DFT results

According to ωB97M-V/C-PCM//B3LYP-D4, the aqueous reaction H2O2 + H10O7Si5 (SMILES O[Si]1(O)O[SiH2]O[SiH2]O[SiH2]O[SiH2]O1) → Si(OH)2(OOH)(OSiH2OSiH2OSiH2OSiH2OH) (undissociated molecules at 1 mol/L in pure water, no explicit solvent) (remark: checked against only a few measurements) has a change in Gibbs energy on reaction at 25 °C of 47.7 kJ/mol.

According to DFT (PBEsol), boron and lanthanum co-doped AlN, rocksalt phase, at 8.33% and 8.33% of the cation sites, respectively (stress-free, one quasi-random Al40B4La4N48 cell) (remark: not checked against measurements) has a cell length a of 4.206 Å.

At the rev-vdW-DF2 level, CHCCCC adsorbed on Al/Ru-terminated RuAl(110) shows a shortest adsorbate-to-substrate C–Ru bond distance of 1.97 Å, a shortest adsorbate-to-substrate C–Al bond distance of 2.11 Å, a maximum C-C bond length within the adsorbate of 1.42 Å and a C–H bond distance in the adsorbate of 1.09 Å.

According to r2SCAN meta-GGA, interstitial lithium diffusion in TiB2 (titanium diboride) [P6/mmm, No. 191] has a q_Bader(Li) at the transition state of 0.74 e, a Li magnetic moment at the saddle point of 0 Bohr magnetons, a relaxation volume at the saddle point of 9.2 Å³, a d_min(Li-Ti) at the TS of 1.84 Å and a d_min(Li-B) at the TS of 1.92 Å.

According to r²SCAN+rVV10, a neutral P atom on As's site in clean InAs(110) surface (1.57 nm² cell) has a q(P) from Bader partitioning, first atomic layer of -0.83 e, a Bader charge of the P atom in the second atomic layer of -0.95 e, a QTAIM charge of the P atom in the third atomic layer of -0.96 e, an atoms-in-molecules charge of P, fourth atomic layer of -0.95 e and a q(P) from Bader partitioning, layer 6 of -0.95 e.

According to HSE06 hybrid DFT, the point defect Pd_i in wurtzite indium nitride has a shortest Pd–N separation, defect charge +2 of 2.26 Å and a shortest Pd–N separation, defect charge +1 of 1.98 Å.

At the rev-vdW-DF2 level, the reaction CH2C(O)CHCCCH* → CH2C(O)CHCC* + CH* on Rh(100) shows a C–C separation in the transition state of the bond undergoing scission of 1.85 Å, a magnitude of the imaginary vibrational wavenumber at the saddle point, slab kept rigid of 406 1/cm, a transition-state net Bader charge of the adsorbate of -1.08 e and a zero-point energy correction to the forward activation energy of -0.05 eV.

At the LAK on r²SCAN geometries level, an O atom (bonded to 4 Zn; 3.96 Å from the defect) at an O vacancy (charge 0; the missing O was bonded to 1 Ga and 3 Zn; nearest metals Ga at 1.5 Å, Zn at 1.6 Å, Zn at 2.7 Å, Zn at 2.8 Å and Zn at 3.1 Å) in a-GaZnO (Ga:Zn = 1:5) (remark: such values missed their lab check; a learned potential made the glass) shows a ¹⁷O NMR quadrupolar coupling parameter C_Q of 2.37 MHz.